DFT results

Within DFT-r2SCAN, the (10-12) surface of Pa2ZrN3 (P-3m1) is found to have a ΔE_N* (r2SCAN) of -1.46 eV.

The (001) surface plane of Y4SiTe4 (I4/m) (slab: large) was studied in DFT-r2SCAN, where its ΔE_N* (r2SCAN) equals -1.01 eV.

The (010) surface of MnFeOsIr (P21/m) (slab: large) was studied in DFT-r2SCAN, where its ΔE_N* (r2SCAN) equals -1.36 eV, its ΔE_O* (r2SCAN) equals -0.65 eV and its r²SCAN adsorption energy difference ΔE_N* − ΔE_O* equals -0.71 eV.

Within DFT-r2SCAN, the (001) surface of MnFeOs2 (Cmcm) (slab: large) is found to have a ΔE_N* (r2SCAN) of -1.34 eV, a ΔE_O* (r2SCAN) of -0.89 eV and a r²SCAN adsorption energy difference ΔE_N* − ΔE_O* of -0.45 eV.

Within DFT-r2SCAN, the (10-12) surface plane of CuBaP (P6_3/mmc) is found to have a ΔE_N* (r2SCAN) of 0.55 eV.

The (103) surface of Mn2RuIr3 (P4/mmm) (slab: large) was studied in DFT-r2SCAN, where its ΔE_N* (r2SCAN) equals -0.21 eV, its ΔE_O* (r2SCAN) equals -0.39 eV and its r²SCAN adsorption energy difference ΔE_N* − ΔE_O* equals 0.18 eV.

Within DFT-r2SCAN, the (0001) surface of Mo2Ru2N (P63/mmc) (slab: large) is found to have a ΔE_N* (r2SCAN) of -1.20 eV, a ΔE_O* (r2SCAN) of -0.58 eV and a r²SCAN adsorption energy difference ΔE_N* − ΔE_O* of -0.62 eV.

Within DFT-r2SCAN, the (110) surface plane of GaLi8 (I4/mmm) is found to have a ΔE_N* (r2SCAN) of -1.20 eV.

The (102) surface plane of IrOs (P4/nmm) (slab: large) was studied in DFT-r2SCAN, where its ΔE_N* (r2SCAN) equals -1.27 eV, its ΔE_O* (r2SCAN) equals -0.32 eV and its r²SCAN adsorption energy difference ΔE_N* − ΔE_O* equals -0.95 eV.

Within DFT-r2SCAN, the (010) surface plane of Ni4YCaSi4 (Cmmm) (slab: large) is found to have a ΔE_N* (r2SCAN) of -1.49 eV.

Cu2Ni3Lu (R3m) (slab: large) was studied in DFT-r2SCAN (remark: −0.36 eV on another face), where its ΔE_N* (r2SCAN) equals -1.10 eV.

The (0001) surface plane of Zn9Ir15Co8 (P3m1) (slab: large) was studied in DFT-r2SCAN, where its ΔE_N* (r2SCAN) equals -0.78 eV, its ΔE_O* (r2SCAN) equals 0.15 eV and its r²SCAN adsorption energy difference ΔE_N* − ΔE_O* equals -0.92 eV.

Within DFT-r2SCAN, the (10-11) surface plane of Ag2Eu2Ca (R-3) is found to have a ΔE_N* (r2SCAN) of -1.42 eV.

Within DFT-r2SCAN, the (0001) surface plane of Ru14B9 (P-6) (slab: large) is found to have a ΔE_N* (r2SCAN) of -1.46 eV, a ΔE_O* (r2SCAN) of -0.80 eV and a r²SCAN adsorption energy difference ΔE_N* − ΔE_O* of -0.67 eV.

Within DFT-r2SCAN, Ni9Nb2Ta (I4/mmm) (slab: large) (remark: −0.83 eV and −1.46 eV on other faces) is found to have a ΔE_N* (r2SCAN) of -1.51 eV.

The (111) surface of W3Ru2SiC (Fd-3m) (slab: large) was studied in DFT-r2SCAN, where its ΔE_N* (r2SCAN) equals -1.85 eV, its ΔE_O* (r2SCAN) equals -1.47 eV and its r²SCAN adsorption energy difference ΔE_N* − ΔE_O* equals -0.38 eV.